Computed values

Ta<sub>6</sub>Fe<sub>5</sub>Ru [Cmmm]
functional: DFT-r2SCAN
states at the Fermi level: 0.63 per eV per atom

ScPd<sub>6</sub>Tl [P4/mmm]
functional: DFT-r2SCAN
energy of formation: -0.55 eV/atom

Rb<sub>2</sub>YNpS<sub>4</sub> [P2/m]
functional: r²SCAN+rVV10
theoretical band gap: 1.00 eV

ScTi<sub>3</sub> [P6<sub>3</sub>/mmc]
functional: DFT-r2SCAN
volume: 18.8 Å³/atom